DFT results

- free-standing 2H-phase WSe2 monolayer with one Se atom replaced by NH2: r2SCAN+rVV10+SOC (remark: such values missed their lab check) transition level below conduction band (0/-1) -0.26 eV
- Si2CN4 (Aea2), Er on C's site: DD-RSH-CAM (remark: this charge state isn't settled) distance from the Er atom to its nearest neighbour, N (charge -4) 2.06 Å, displacement of the Er atom from the lattice site (charge -4) 1.83 Å, distance from the Er atom to its nearest neighbour, N (charge -5) 2.07 Å, displacement of the Er atom from the lattice site (charge -5) 1.83 Å
- gaseous Pt(OH)(dmap), name: (1-dimethylamino-2-propoxo)(hydroxo)platinum: PBE0-D3(BJ)//ωB97X-D3(BJ) (remark: not checked against measurements; lacks the spin-orbit correction) anion vertical detachment energy 1.86 eV
- germanium dangling bond with three silicon neighbors near the interface between SiO2 and relaxed Si0.75Ge0.25(001), 0.5 Å into the Si0.75Ge0.25 from interface 2, total charge 0, reaction: Ge• + H2O → Ge-OH + H: LC-ωPBE + transition-state theory with a kT/h prefactor (remark: one path at one site in one model; the released atom ends up bonded, not free; not checked against measurements) log10 of the zero-point-corrected forward rate per second (at 125 °C) -10.5, log10 of the zero-point-corrected forward rate per second (at 400 °C) -0.7
- the reaction 3/2 [RhCl(CO)2]2(g) + 8 SiH2I2(g) → Rh3Si4(s) + 4 SiI4(g) + 6 CO(g) + 13/2 H2(g) + 3 HCl(g): ωB97M(2) with measured sublimation enthalpies and rev-vdW-DF2's formation energy of the solid (remark: the same calculation in ωB97M-V missed its lab check) reaction enthalpy at 298 K -2.07 eV
- uncovered (0001) face of ruthenium, band of the skeletal bend at N bonded to two C and two Ru (mixed with the rock of CH3 bonded to N; symmetric Ru-N stretch of N bonded to two C and two Ru; the higher in wavenumber of 2 such; one mode per cell) at the reacting site after the step SiMe3* → SiMe2* + Me* (earlier: SiMe3(NMe2) dissociates at its bond to NMe2), slab model with a cell area of 1.0 nm²: PBEsol (remark: such values missed their lab check in r2SCAN+rVV10; the product may have lower forms) harmonic wavenumber 504 cm-1
- V_O–Cl complex near the o-HfO2(100)/a-SiO2 interface, at a depth of 0.7 Å in orthorhombic HfO2, measured from interface 1: TASK (remark: one site in one model; the same calculation in HSE06 missed its lab check) transition level above valence band of orthorhombic HfO2 (+1/-1) 5.11 eV
- non-crystalline HfO2 bearing 6.7 surface OH groups per nm², reaction O-TiCl3* + H2O → O-TiCl2(OH)* + HCl (co-reactant's ligand exchange; following O-H* + TiCl4 → O-TiCl3* + HCl; the grafted Ti is bonded to one O and one OH of the surface), computational cell spanning 1.19 nm^2: transition-state theory on rev-vdW-DF2//r2SCAN+rVV10 (remark: r2SCAN+rVV10 missed its lab check on barriers; one patch of a glass that a learned potential made; the products lie above the transition state) log10 of the rate constant of crossing the barrier in s⁻¹ (from the adsorbed state, 300 °C) 8.4, log10 of the rate constant of crossing the barrier in s⁻¹ (from the adsorbed state, 400 °C) 8.9